Computed values

crystal  system  functional  remark  activation barrier (from the adsorbed state) [eV]  overall barrier (largest rise from any state to a later one, desorption included) [eV]
α-cristobalite SiO₂(101) at a single-silanol coverage of 4.9 groups/nm²  etch step (*O)SiF(CH3)2 + HF(g) + NH3(g) → *OH + NH3(g) + SiF2(CH3)2(g) (HF breaking the last Si-O back bond, with NH3 as the proton's relay), 1.63 nm² cell  RPBE//r²SCAN+rVV10  r2SCAN+rVV10 missed its lab check on barriers; a barrierless path may exist; a higher saddle may lie on the way; a proton is already shared or passed in the adsorbed state  0.99  0.99